Computed values

Calculations on rubidium lithium zinc selenide (RbLiZnSe₂) (No. 119) with r2SCAN yield a formation energy of -1.27 eV per atom.

With r2SCAN, we obtain for the W-Co-Al compound WCo₃Al₂ (No. 123) a formation energy of -0.30 eV per atom.

With PBEsol, we obtain for calcium palladium ruthenium silicide (CaPdRuSi₂) (No. 119) a formation energy of -0.81 eV per atom.

Calculations on Pb7C3 (Imm2) with PET-OMat-S (machine-learned potential) yield a formation energy of 0.97 eV per atom.